[r2SCAN+rVV10] stibnite Sb2S3 (space group Pnma), H on S's site, on the 4c site with 3 Sb neighbours at a mean 2.75 Å: Bader charge on H for defect charge state q = +1 = -0.35 e, Bader charge on H for defect charge state q = -1 = -0.36 e